Task: estimate the r²SCAN+U result for Am1 Mn1 O6 Te1 (space group C2/c, no. 15).
Answer: electron density of states mass 4.7 m_e, effective density of conduction states at 300 K 2.6e+20 per cm³, distance to the next conduction band of its spin 0.00 eV, distance to the conduction bottom of the other spin 1.19 eV, hole mass 12 m_e and hole density of states mass 5.3 m_e

Task: estimate the r²SCAN result for Ca1 Mg2 O6 Te1 (space group R3, no. 146).
Answer: energy above hull 49 meV/atom, cohesive energy 4.88 eV/atom, density 4.45 g/cm³ and formation energy with spin-orbit coupling -2.387 eV/atom

Q: What does HSE give for Cl2 Cu2 I1 Rb1 (space group P2<sub>1</sub>/m, no. 11)?
A: The calculated band gap is 3.5 eV.

Task: estimate the r²SCAN result for Ni1 Pd1 Rh6 (space group C2/m, no. 12).
Answer: magnetisation 0.30 T and spin polarisation at Fermi level -14 %